According to HSE06, a silver dopant on a zirconium site in monoclinic ZrO₂ (P2₁/c) (charge 0, spin 1/2, about C1 symmetry, nucleus: Zr with 7 O at 2.05 to 2.29 Å, 2.12 Å from the atom with the most spin) (remark: a lower, rearranged state exists; the isotropic part is numerically unsure by about 3 MHz; the isotropic part lacks core polarization) has a ⁹¹Zr hyperfine interaction tensor eigenvalue closest to zero of 10.8 MHz, a ⁹¹Zr hyperfine interaction tensor eigenvalue of second-largest magnitude of 11.8 MHz and a largest-magnitude principal value of the ⁹¹Zr hyperfine tensor of 13.3 MHz.